DFT results

| Crystal | System | Theory | Remark | Log10 of the rate constant of desorption of the gaseous product in s⁻¹ (250 °C) |
|---|---|---|---|---|
| amorphous HfO2 with a surface F density of 6.7 nm⁻² | reaction C4H9S* → C4H8 + S* + H* at a full inhibitor layer of butanethiol (bound by BuSH + F* → C4H9S* + HF; 4.2 per nm²), slab cell with a surface area of 1.19 nm² | transition-state theory on r2SCAN+rVV10 | this method missed its lab check on layers' densities and losses; one patch of a glass that a learned potential made; the slab has a lower form | 12.4 |